DFT results

Task: estimate the r²SCAN result for Rh2PdZn9 (#123).
Answer: bandwidth of hyperbolic dispersion 0.00 eV and mean imaginary part of the interband dielectric function from 800 to 2500 nm 40

Task: estimate the r²SCAN result for YNi2In3 (Cmcm).
Answer: bandwidth of hyperbolic dispersion 0.00 eV and mean imaginary part of the interband dielectric function from 800 to 2500 nm 38